DFT results

gas-phase dissociation SnMe2(NH2)2 → SnMe(NH2)2 + CH3 by B2GP-PLYP-D3(BJ)//ωB97X-D3(BJ) (remark: not checked against measurements) => ΔE$_{diss}$(0 K) 2.77 eV
wurtzite-structure AlN containing 16.7 at.% calcium and 16.7 at.% titanium relative to total cations, (0001) film, biaxial strain ε = -2%, one Al$_{32}$Ca$_8$Ti$_8$N$_{48}$ quasirandom cell, no domain walls by r2SCAN+rVV10 => clamped-ion piezoelectric constant e33 -0.69 C/m2, internal-strain contribution to the piezoelectric constant e33 1.82 C/m2, clamped-ion C33 405 GPa
nitrogen ingress at the θ-CuAl$_2$(001) surface with Al termination, 1.4 N atoms/nm², from the lowest-energy site within 2.15 Å below the surface to the lowest-energy site at a depth of 2.15–5 Å by rev-vdW-DF2 (remark: not checked against measurements) => overall activation barrier E$_a$ (not ZPE-corrected) 0.80 eV, zero-point energy correction to the barrier -0.03 eV, preexponential factor A at 300 °C 8.5e+12 s⁻¹
amorphous form of In$_2$O$_3$, O atom (bonded to 4 In; 3.53 Å from the defect) at an O vacancy (charge +2; the missing O was bonded to 4 In; nearest metals In at 1.9 Å, In at 2.3 Å, In at 2.6 Å, In at 2.8 Å and In at 3.0 Å) by r²SCAN (remark: not checked against measurements; a learned potential made the glass; without the cell's charged background, about 0.2 eV higher per unit of positive charge; with the core hole its sign may differ) => ΔE$_B$(O 1s, initial state) with respect to the pristine-film O average 0.07 eV, initial-state chemical shift of the O 1s XPS binding energy from the same atom's defect-free value -0.03 eV
non-crystalline InGaZnO$_4$ formed by cooling at 270 kelvin per picosecond, O atom (bonded to 1 In and 3 Zn; 3.54 Å from the defect) at interstitial H (charge +1; as a hydroxyl; nearest metals Zn at 2.5 Å, Zn at 2.5 Å, In at 2.7 Å, Ga at 3.0 Å and Ga at 3.0 Å) by HSE06 on r2SCAN geometries (remark: such values missed their lab check; a learned potential made the glass) => ¹⁷O quadrupolar coupling constant C_Q 2.04 MHz
zinc-blende GaP [F$\bar{4}$3m], point defect $\mathrm{O_{i}}$, 1 × 10²⁰ neutral defects per cubic centimeter by HSE06 (partly with r2SCAN force constants) + T-matrix and Boltzmann transport (remark: the same calculation in r2SCAN missed its lab check; rough, as an atom is too loosely held to be harmonic) => lattice contribution to thermal conductivity at room temperature including boundary scattering with L$_b$ = 20 nm 6.88 W/(m K), lattice contribution to thermal conductivity at room temperature including boundary scattering with L$_b$ = 100 nm 15.4 W/(m K), lattice contribution to thermal conductivity at room temperature including boundary scattering with L$_b$ = 1000 nm 30.4 W/(m K)
hydroxylated rutile SnO$_2$(110) with 4.7 terminal and 4.7 bridging OH groups per nm², reaction O-H* + Sn(NMe2)4 → O-Sn(NMe2)3* + HNMe2 (first ligand exchange), A = 1.29 nm² per surface cell by RPBE//r2SCAN+rVV10 (remark: r2SCAN+rVV10 missed its lab check on barriers; a barrierless path may exist; other bonds change too; sensitive to the slab's thickness) => reverse activation energy from the adsorbed products 0.21 eV, overall activation energy, largest rise from any state to a later one, with desorption included 0.76 eV
MoHCl$_2$ + Cl⁺ + 2e⁻ channel in the electron ionization of gas-phase MoHCl$_3$ by ωB97M-V//ωB97X-D3(BJ) (remark: not checked against measurements) => 0 K thermochemical limit for the reaction 16.80 eV
t-phase ZrO$_2$ (space group P42/nmc), epitaxial constraint: polar phase (011), biaxial strain -1%, orientation chosen by lowest energy for this phase by LDA (remark: not checked against measurements) => shortest axis of the pseudocubic unit cell 5.015 angstrom, middle pseudocubic lattice parameter 5.015 angstrom, largest of the three pseudocubic cell lengths 5.161 angstrom
V_O in a-In-Ga-Zn-O (In:Ga:Zn = 3:2:1), model 7 (174 atoms/cell) by HISS + transition-state theory with r2SCAN prefactors (remark: a learned potential made the glass; not checked against measurements) => activation energy of diffusion for the defect in the +2 charge state, 100–400 °C 1.30 eV, log D$_0$ (base 10, D$_0$ in cm²/s) from the Arrhenius relation D = D$_0$ exp(-E$_a$/kT), q = +2, 100 to 400 °C -1.6
interstitial H$_2$ molecule in a-InGaZnO of composition In:Ga:Zn = 1:1:2, mean across sites adjacent to voids by HSE06 (relaxed in HSE06) + transition-state theory with r2SCAN prefactors (remark: a learned potential made the glass; not checked against measurements) => common logarithm of the H$_2$ jump rate over the lowest barrier, per second, 100 °C, charge state 0 0.0, common logarithm of the H$_2$ jump rate over the lowest barrier, per second, 250 °C, charge state 0 3.5, common logarithm of the H$_2$ jump rate over the lowest barrier, per second, 400 °C, charge state 0 5.5
freestanding (001)-oriented monoclinic HfO$_2$ (P21/c) thin film with a thickness of 6 cation layers, 2×1 cell, bare, doped with 1 La for Hf and 1 interstitial H per 53 Å² cell, dopants in the outermost cation layer by one-shot HSE06 on r2SCAN+rVV10 orbitals and geometries (remark: not checked against measurements) => ΔE$_{sol}$ (host + hexagonal La$_2$O$_3$ + H$_2$O → doped host + monoclinic HfO$_2$) -2.348 eV per La